Calculated properties

crystal & symmetry & case & method & remark & result \\
\hline
LiCu2Si & Fm-3m, no. 225 & r2SCAN-relaxed structure & PBEsol + Boltzmann transport with a constant relaxation time & the same calculation in r2SCAN missed its lab check on Hall coefficients for a constant mean free path & ordinary weak-field Hall coefficient at 295 K (negative if electron-like) 1.33 ×10⁻¹⁰ m³/C \\
Pt3O4 & Pm-3n & r2SCAN structure & r²SCAN + Boltzmann transport with a constant relaxation time & this method missed its lab check on Hall coefficients for a constant mean free path & ordinary weak-field Hall coefficient at 295 K (negative if electron-like) 2.20 ×10⁻¹⁰ m³/C \\
hcp Ru & P63/mmc & r2SCAN structure & HSE06 + Boltzmann transport with a constant mean free path & the same calculation in r2SCAN missed its lab check & ordinary weak-field Hall coefficient at 295 K (negative if electron-like) (field along a) 0.360 ×10⁻¹⁰ m³/C; ordinary weak-field Hall coefficient at 295 K (negative if electron-like) (field along c) 0.040 ×10⁻¹⁰ m³/C; ordinary weak-field Hall coefficient at 295 K (negative if electron-like) (averaged over directions) 0.253 ×10⁻¹⁰ m³/C \\
Zr5Sb3P & P63/mcm, no. 193 & r2SCAN-relaxed structure & r²SCAN + Boltzmann transport with a constant mean free path & this method missed its lab check & ordinary weak-field Hall coefficient at 295 K (negative if electron-like) (field along a) -3.28 ×10⁻¹⁰ m³/C; ordinary weak-field Hall coefficient at 295 K (negative if electron-like) (field along c) -11.0 ×10⁻¹⁰ m³/C; ordinary weak-field Hall coefficient at 295 K (negative if electron-like) (averaged over directions) -5.84 ×10⁻¹⁰ m³/C \\
NaGe6As6 & C2/m & r2SCAN structure, axes b < c < a & r²SCAN + Boltzmann transport with a constant mean free path & this method missed its lab check; a component's sign depends on the scattering that is assumed; so anisotropic that a polycrystal's value can lie far from the mean & ordinary weak-field Hall coefficient at 295 K (negative if electron-like) (averaged over directions) -10.5 ×10⁻¹⁰ m³/C \\
YNiB4 & I4/mmm, no. 139 & r2SCAN-relaxed structure & LAK + Boltzmann transport with a constant mean free path & the same calculation in r2SCAN missed its lab check; a component's sign depends on the scattering that is assumed & ordinary weak-field Hall coefficient at 295 K (negative if electron-like) (field along a) -1.66 ×10⁻¹⁰ m³/C; ordinary weak-field Hall coefficient at 295 K (negative if electron-like) (field along c) -10.1 ×10⁻¹⁰ m³/C; ordinary weak-field Hall coefficient at 295 K (negative if electron-like) (averaged over directions) -4.48 ×10⁻¹⁰ m³/C \\
Sc9Ni5Ge8 & Immm & r2SCAN structure, axes a < b < c & r²SCAN + spin-orbit coupling + Boltzmann transport with a constant mean free path & the same calculation in r2SCAN missed its lab check; a component's sign depends on the scattering that is assumed; may not be converged; so anisotropic that a polycrystal's value can lie far from the mean & ordinary weak-field Hall coefficient at 295 K (negative if electron-like) (field along a) 6.89 ×10⁻¹⁰ m³/C; ordinary weak-field Hall coefficient at 295 K (negative if electron-like) (field along b) -1.34 ×10⁻¹⁰ m³/C; ordinary weak-field Hall coefficient at 295 K (negative if electron-like) (field along c) 1.11 ×10⁻¹⁰ m³/C; ordinary weak-field Hall coefficient at 295 K (negative if electron-like) (averaged over directions) 2.22 ×10⁻¹⁰ m³/C \\
Y5Ge3C & P63/mcm, no. 193 & r2SCAN-relaxed structure & r²SCAN + Boltzmann transport with a constant relaxation time & this method missed its lab check on Hall coefficients for a constant mean free path; so anisotropic that a polycrystal's value can lie far from the mean & ordinary weak-field Hall coefficient at 295 K (negative if electron-like) (field along a) 7.72 ×10⁻¹⁰ m³/C; ordinary weak-field Hall coefficient at 295 K (negative if electron-like) (field along c) -59.0 ×10⁻¹⁰ m³/C; ordinary weak-field Hall coefficient at 295 K (negative if electron-like) (averaged over directions) -14.5 ×10⁻¹⁰ m³/C \\
half-Heusler MgAuSn & - & - & r²SCAN + Boltzmann transport with electron-phonon scattering & this method missed its lab check on Hall coefficients for a constant mean free path & ordinary weak-field Hall coefficient at 295 K (negative if electron-like) 2.92 ×10⁻¹⁰ m³/C; phonon-limited Hall mobility at 295 K 40 cm²/(V s) \\
NiAs-type RhBi & - & r2SCAN-relaxed structure & r²SCAN + spin-orbit coupling + Boltzmann transport with a constant relaxation time & the same calculation in r2SCAN missed its lab check on Hall coefficients for a constant mean free path; the lattice has imaginary phonons at 295 K in one or more functionals; the mean Hall coefficient's sign depends on the scattering that is assumed & ordinary weak-field Hall coefficient at 295 K (negative if electron-like) (field along a) 0.706 ×10⁻¹⁰ m³/C; ordinary weak-field Hall coefficient at 295 K (negative if electron-like) (field along c) -0.050 ×10⁻¹⁰ m³/C; ordinary weak-field Hall coefficient at 295 K (negative if electron-like) (averaged over directions) 0.454 ×10⁻¹⁰ m³/C \\
Zr2Au & I4/mmm, no. 139 & r2SCAN-relaxed structure & r²SCAN + spin-orbit coupling + Boltzmann transport with a constant relaxation time & the same calculation in r2SCAN missed its lab check on Hall coefficients for a constant mean free path; the lattice has imaginary phonons at 295 K in one or more functionals & ordinary weak-field Hall coefficient at 295 K (negative if electron-like) (field along a) 6.11 ×10⁻¹⁰ m³/C; ordinary weak-field Hall coefficient at 295 K (negative if electron-like) (field along c) 1.08 ×10⁻¹⁰ m³/C; ordinary weak-field Hall coefficient at 295 K (negative if electron-like) (averaged over directions) 4.43 ×10⁻¹⁰ m³/C \\
Chevrel phase InMo6Se8 & - & r2SCAN-relaxed structure & LAK + Boltzmann transport with a constant mean free path & the same calculation in r2SCAN missed its lab check; a component's sign depends on the scattering that is assumed & ordinary weak-field Hall coefficient at 295 K (negative if electron-like) (field along a) 3.42 ×10⁻¹⁰ m³/C; ordinary weak-field Hall coefficient at 295 K (negative if electron-like) (field along c) -3.91 ×10⁻¹⁰ m³/C; ordinary weak-field Hall coefficient at 295 K (negative if electron-like) (averaged over directions) 0.979 ×10⁻¹⁰ m³/C \\
La3Ni4Si4 & Immm, no. 71 & r2SCAN-relaxed structure, a < b < c & PBEsol + Boltzmann transport with a constant mean free path & the same calculation in r2SCAN missed its lab check; a component's sign depends on the scattering that is assumed & ordinary weak-field Hall coefficient at 295 K (negative if electron-like) (field along a) 1.48 ×10⁻¹⁰ m³/C; ordinary weak-field Hall coefficient at 295 K (negative if electron-like) (field along b) 1.87 ×10⁻¹⁰ m³/C; ordinary weak-field Hall coefficient at 295 K (negative if electron-like) (field along c) -0.055 ×10⁻¹⁰ m³/C; ordinary weak-field Hall coefficient at 295 K (negative if electron-like) (averaged over directions) 1.10 ×10⁻¹⁰ m³/C \\
L12 VRh3 & - & - & r²SCAN + Boltzmann transport with electron-phonon scattering & this method missed its lab check on Hall coefficients for a constant mean free path & ordinary weak-field Hall coefficient at 295 K (negative if electron-like) 3.58 ×10⁻¹⁰ m³/C; phonon-limited Hall mobility at 295 K 35 cm²/(V s) \\
HfRuSb & F-43m, no. 216 & r2SCAN-relaxed structure & LAK + Boltzmann transport with a constant relaxation time & the same calculation in r2SCAN missed its lab check on Hall coefficients for a constant mean free path & ordinary weak-field Hall coefficient at 295 K (negative if electron-like) 2.40 ×10⁻¹⁰ m³/C \\
beta-molybdenum monoboride & - & r²SCAN geometry, c < a < b setting & r²SCAN + spin-orbit coupling + Boltzmann transport with a constant mean free path & the same calculation in r2SCAN missed its lab check & ordinary weak-field Hall coefficient at 295 K (negative if electron-like) (field along a) -0.649 ×10⁻¹⁰ m³/C; ordinary weak-field Hall coefficient at 295 K (negative if electron-like) (field along b) -0.656 ×10⁻¹⁰ m³/C; ordinary weak-field Hall coefficient at 295 K (negative if electron-like) (field along c) -1.26 ×10⁻¹⁰ m³/C; ordinary weak-field Hall coefficient at 295 K (negative if electron-like) (averaged over directions) -0.856 ×10⁻¹⁰ m³/C \\
BaAu2In2 & Pnma, no. 62 & DFT-r2SCAN optimised structure, b_0 < a_0 < c_0 & LAK + Boltzmann transport with a constant mean free path & the same calculation in r2SCAN missed its lab check; so anisotropic that a polycrystal's value can lie far from the mean & ordinary weak-field Hall coefficient at 295 K (negative if electron-like) (field along a) 1.25 ×10⁻¹⁰ m³/C; ordinary weak-field Hall coefficient at 295 K (negative if electron-like) (field along b) 6.82 ×10⁻¹⁰ m³/C; ordinary weak-field Hall coefficient at 295 K (negative if electron-like) (field along c) 1.35 ×10⁻¹⁰ m³/C; ordinary weak-field Hall coefficient at 295 K (negative if electron-like) (averaged over directions) 3.14 ×10⁻¹⁰ m³/C \\
La3Pd4Si4 & Immm, no. 71 & r2SCAN-relaxed structure, a < b < c & HSE06 + Boltzmann transport with a constant mean free path & the same calculation in r2SCAN missed its lab check; so anisotropic that a polycrystal's value can lie far from the mean & ordinary weak-field Hall coefficient at 295 K (negative if electron-like) (field along a) 2.91 ×10⁻¹⁰ m³/C; ordinary weak-field Hall coefficient at 295 K (negative if electron-like) (field along b) 1.62 ×10⁻¹⁰ m³/C; ordinary weak-field Hall coefficient at 295 K (negative if electron-like) (field along c) -0.614 ×10⁻¹⁰ m³/C; ordinary weak-field Hall coefficient at 295 K (negative if electron-like) (averaged over directions) 1.31 ×10⁻¹⁰ m³/C \\
diiridium phosphide & Fm-3m, no. 225 & - & PBEsol + Boltzmann transport with electron-phonon scattering & the same calculation in r2SCAN missed its lab check on Hall coefficients for a constant mean free path; the lattice has imaginary phonons at 295 K in one or more functionals & ordinary weak-field Hall coefficient at 295 K (negative if electron-like) 1.93 ×10⁻¹⁰ m³/C; phonon-limited Hall mobility at 295 K 46 cm²/(V s) \\
InTaS2 & P63/mmc, no. 194 & r2SCAN-relaxed structure & r²SCAN + spin-orbit coupling + Boltzmann transport with a constant relaxation time & the same calculation in r2SCAN missed its lab check on Hall coefficients for a constant mean free path; without dispersion, so weakly bound layers or chains may lie too far apart; so anisotropic that a polycrystal's value can lie far from the mean & ordinary weak-field Hall coefficient at 295 K (negative if electron-like) (field along a) 1.16 ×10⁻¹⁰ m³/C; ordinary weak-field Hall coefficient at 295 K (negative if electron-like) (field along c) -2.55 ×10⁻¹⁰ m³/C; ordinary weak-field Hall coefficient at 295 K (negative if electron-like) (averaged over directions) -0.075 ×10⁻¹⁰ m³/C \\
Hf6CoBi2 & P-62m, no. 189 & r2SCAN-relaxed structure & HSE06 + Boltzmann transport with a constant relaxation time & the same calculation in r2SCAN missed its lab check on Hall coefficients for a constant mean free path; so anisotropic that a polycrystal's value can lie far from the mean & ordinary weak-field Hall coefficient at 295 K (negative if electron-like) (field along a) -2.21 ×10⁻¹⁰ m³/C; ordinary weak-field Hall coefficient at 295 K (negative if electron-like) (field along c) 44.4 ×10⁻¹⁰ m³/C; ordinary weak-field Hall coefficient at 295 K (negative if electron-like) (averaged over directions) 13.3 ×10⁻¹⁰ m³/C \\
HfNi3 & R-3m, no. 166 & r2SCAN-relaxed structure & PBEsol + Boltzmann transport with a constant relaxation time & the same calculation in r2SCAN missed its lab check on Hall coefficients for a constant mean free path; the mean Hall coefficient's sign depends on the scattering that is assumed; so anisotropic that a polycrystal's value can lie far from the mean & ordinary weak-field Hall coefficient at 295 K (negative if electron-like) (field along a) 6.46 ×10⁻¹⁰ m³/C; ordinary weak-field Hall coefficient at 295 K (negative if electron-like) (field along c) 34.7 ×10⁻¹⁰ m³/C; ordinary weak-field Hall coefficient at 295 K (negative if electron-like) (averaged over directions) 15.9 ×10⁻¹⁰ m³/C \\
Zr5CSb3 & P63/mcm & r2SCAN structure & r²SCAN + Boltzmann transport with a constant mean free path & this method missed its lab check & ordinary weak-field Hall coefficient at 295 K (negative if electron-like) (field along a) -4.48 ×10⁻¹⁰ m³/C; ordinary weak-field Hall coefficient at 295 K (negative if electron-like) (field along c) -12.2 ×10⁻¹⁰ m³/C; ordinary weak-field Hall coefficient at 295 K (negative if electron-like) (averaged over directions) -7.07 ×10⁻¹⁰ m³/C \\
BaCu2Ga & R-3m, no. 166 & r2SCAN-relaxed structure & r²SCAN + Boltzmann transport with a constant mean free path & this method missed its lab check; so anisotropic that a polycrystal's value can lie far from the mean & ordinary weak-field Hall coefficient at 295 K (negative if electron-like) (field along a) 0.509 ×10⁻¹⁰ m³/C; ordinary weak-field Hall coefficient at 295 K (negative if electron-like) (field along c) 3.78 ×10⁻¹⁰ m³/C; ordinary weak-field Hall coefficient at 295 K (negative if electron-like) (averaged over directions) 1.60 ×10⁻¹⁰ m³/C \\
YAg2 & I4/mmm, no. 139 & - & r²SCAN + Boltzmann transport with electron-phonon scattering & this method missed its lab check on Hall coefficients for a constant mean free path & ordinary weak-field Hall coefficient at 295 K (negative if electron-like) (field along a) -2.89 ×10⁻¹⁰ m³/C; ordinary weak-field Hall coefficient at 295 K (negative if electron-like) (field along c) 1.67 ×10⁻¹⁰ m³/C; ordinary weak-field Hall coefficient at 295 K (negative if electron-like) (averaged over directions) -1.37 ×10⁻¹⁰ m³/C; phonon-limited Hall mobility at 295 K (from the means over directions) 12 cm²/(V s) \\
Y3ReB7 & Cmcm, no. 63 & r2SCAN cell and atomic positions, with b > c > a & HSE06 + Boltzmann transport with a constant relaxation time & the same calculation in r2SCAN missed its lab check on Hall coefficients for a constant mean free path; the mean Hall coefficient's sign depends on the scattering that is assumed & ordinary weak-field Hall coefficient at 295 K (negative if electron-like) (field along a) 8.27 ×10⁻¹⁰ m³/C; ordinary weak-field Hall coefficient at 295 K (negative if electron-like) (field along b) 7.85 ×10⁻¹⁰ m³/C; ordinary weak-field Hall coefficient at 295 K (negative if electron-like) (field along c) 17.8 ×10⁻¹⁰ m³/C; ordinary weak-field Hall coefficient at 295 K (negative if electron-like) (averaged over directions) 11.3 ×10⁻¹⁰ m³/C \\
YAgSi & P-62m, no. 189 & r2SCAN-relaxed structure & r²SCAN + Boltzmann transport with a constant mean free path & this method missed its lab check; the bands' parts of the mean Hall coefficient nearly cancel, so unequal scattering could change even its sign; so anisotropic that a polycrystal's value can lie far from the mean & ordinary weak-field Hall coefficient at 295 K (negative if electron-like) (field along a) -51.3 ×10⁻¹⁰ m³/C; ordinary weak-field Hall coefficient at 295 K (negative if electron-like) (field along c) 83.6 ×10⁻¹⁰ m³/C; ordinary weak-field Hall coefficient at 295 K (negative if electron-like) (averaged over directions) -6.33 ×10⁻¹⁰ m³/C \\
NbNiAs & Pnma & r2SCAN structure, axes b < a < c & HSE06 + Boltzmann transport with a constant mean free path & the same calculation in r2SCAN missed its lab check & ordinary weak-field Hall coefficient at 295 K (negative if electron-like) (field along a) 38.0 ×10⁻¹⁰ m³/C; ordinary weak-field Hall coefficient at 295 K (negative if electron-like) (field along b) 45.1 ×10⁻¹⁰ m³/C; ordinary weak-field Hall coefficient at 295 K (negative if electron-like) (field along c) -20.9 ×10⁻¹⁰ m³/C; ordinary weak-field Hall coefficient at 295 K (negative if electron-like) (averaged over directions) 20.8 ×10⁻¹⁰ m³/C \\
RhPb2 & I4/mcm & r2SCAN structure & PBEsol + Boltzmann transport with a constant mean free path & the same calculation in r2SCAN missed its lab check; the mean Hall coefficient's sign depends on the scattering that is assumed & ordinary weak-field Hall coefficient at 295 K (negative if electron-like) (field along a) 0.332 ×10⁻¹⁰ m³/C; ordinary weak-field Hall coefficient at 295 K (negative if electron-like) (field along c) -3.18 ×10⁻¹⁰ m³/C; ordinary weak-field Hall coefficient at 295 K (negative if electron-like) (averaged over directions) -0.838 ×10⁻¹⁰ m³/C \\
beta-Ta2H & C222 & axes a < b < c & r²SCAN + Boltzmann transport with electron-phonon scattering & this method missed its lab check on Hall coefficients for a constant mean free path & ordinary weak-field Hall coefficient at 295 K (negative if electron-like) (field along a) 1.73 ×10⁻¹⁰ m³/C; ordinary weak-field Hall coefficient at 295 K (negative if electron-like) (field along b) 1.50 ×10⁻¹⁰ m³/C; ordinary weak-field Hall coefficient at 295 K (negative if electron-like) (field along c) 0.823 ×10⁻¹⁰ m³/C; ordinary weak-field Hall coefficient at 295 K (negative if electron-like) (averaged over directions) 1.35 ×10⁻¹⁰ m³/C; phonon-limited Hall mobility at 295 K (from the means over directions) 12 cm²/(V s) \\
B33 ZrNi & Cmcm, no. 63 & r2SCAN cell and atomic positions, with b > c > a & r²SCAN + Boltzmann transport with a constant relaxation time & this method missed its lab check on Hall coefficients for a constant mean free path; the lattice has imaginary phonons at 295 K in one or more functionals; a component's sign depends on the scattering that is assumed & ordinary weak-field Hall coefficient at 295 K (negative if electron-like) (field along a) -2.46 ×10⁻¹⁰ m³/C; ordinary weak-field Hall coefficient at 295 K (negative if electron-like) (field along b) 0.019 ×10⁻¹⁰ m³/C; ordinary weak-field Hall coefficient at 295 K (negative if electron-like) (field along c) -2.34 ×10⁻¹⁰ m³/C; ordinary weak-field Hall coefficient at 295 K (negative if electron-like) (averaged over directions) -1.59 ×10⁻¹⁰ m³/C \\
Sc4Ir7Si6 & Im-3m & r2SCAN structure & HSE06 + Boltzmann transport with a constant relaxation time & the same calculation in r2SCAN missed its lab check on Hall coefficients for a constant mean free path; the mean Hall coefficient's sign depends on the scattering that is assumed & ordinary weak-field Hall coefficient at 295 K (negative if electron-like) -2.14 ×10⁻¹⁰ m³/C \\